First-principles data

ZrRh₂Ni [P4/mmm, no. 123] by SevenNet-l3i5 (machine-learned potential) → lowest ω_opt(Γ) (< 0 if imaginary) 121.8 cm⁻¹
Pd₄AuSn [C2/m, no. 12], [001] axis strained uniaxially by -1.5% by r2SCAN+SOC → computed band gap E_g 0.0 eV
In₂Al [I4/mcm, no. 140] by HSE → lowest ω_opt(Γ) (< 0 if imaginary) 54.70 cm⁻¹
Ge₂BiSbTe₅ [Cm, no. 8] by LDA → atomic volume 30 Å³/atom